DFT results

| crystal | system | method | remark | O 1s binding energy shift in the initial-state approximation, relative to the O mean in the pristine film [eV] | O 1s binding energy shift in the initial-state approximation, relative to the same atom without the defect [eV] |
|---|---|---|---|---|---|
| amorphous In-Zn oxide (In:Zn = 1:1) | O atom (bonded to 2 In and 2 Zn; 3.31 Å from the defect) at an O vacancy (charge +2; the missing O was bonded to 1 In and 3 Zn; nearest metals Zn at 2.0 Å, Zn at 2.2 Å, Zn at 2.5 Å, In at 2.6 Å and Zn at 3.4 Å) | r²SCAN | not checked against measurements; a learned potential made the glass; without the cell's charged background, about 0.2 eV higher per unit of positive charge; with the core hole its sign may differ | -0.01 | -0.16 |
| InGaZnO4 in a low-density amorphous state at 5.24 g/cm³ | O atom (bonded to 2 In and 1 Zn; 3.13 Å from the defect) at an O vacancy holding one H (charge -1; as H on metal; the missing O was bonded to 2 In and 1 Zn; nearest metals In at 1.6 Å, In at 1.8 Å, Zn at 2.2 Å, Zn at 2.6 Å and In at 3.4 Å) | r²SCAN | not checked against measurements; a learned potential made the glass; metals trap two of the electrons, and in HSE06 such forms are almost never as stable as charge +1; without the cell's charged background, about 0.2 eV higher per unit of positive charge; with the core hole its sign may differ | -0.30 | 0.20 |
| amorphous mixed oxide of indium, gallium and zinc in the atomic proportions 2:1:1 | O atom (bonded to 2 In and 2 Zn; 2.43 Å from the defect) at interstitial H (charge -1; as H on metal; nearest metals Zn at 1.7 Å, In at 2.0 Å, Ga at 2.7 Å, In at 3.2 Å and In at 3.3 Å) | r²SCAN | not checked against measurements; a learned potential made the glass; usually not the lowest form at this charge; without the cell's charged background, about 0.2 eV higher per unit of positive charge; with the core hole its sign may differ | -0.37 | -0.26 |
| amorphous In-Ga-Zn oxide (In:Ga:Zn = 4:1:1) | O atom (bonded to 3 In and 1 Ga; 3.94 Å from the defect) at interstitial H (charge +1; as a hydroxyl; nearest metals In at 2.7 Å, In at 2.8 Å, In at 2.9 Å, In at 3.0 Å and In at 3.1 Å) | r²SCAN | not checked against measurements; a learned potential made the glass; includes a lasting rearrangement of the glass; without the cell's charged background, about 0.2 eV higher per unit of positive charge; with the core hole its sign may differ | -0.32 | -0.07 |